Computed values

SrAl2Si2 (space group P-3m1) / DFT (r2SCAN) / density of states within about 0.4 eV of the Fermi level 0.101 states/eV per atom
HfSeTe (space group P3m1), sheet, 1 layer / DFT (PBEsol) / density of states within about 0.2 eV of the Fermi level 0.187 states/eV per atom